{"compound": "ordered Ge0.625Si0.375", "space_group": "Cm, monoclinic", "system": "+3% isotropic strain within the (001) plane", "method": "r²SCAN", "a-axis lattice constant [Å]": 15.10, "lattice parameter b [Å]": 4.046, "c [Å]": 6.776, "ρ_calc [g/cm³]": 4.108, "nearest-neighbor distance averaged over all atoms [Å]": 2.417, "minimum first-shell distance around Si [Å]": 2.401}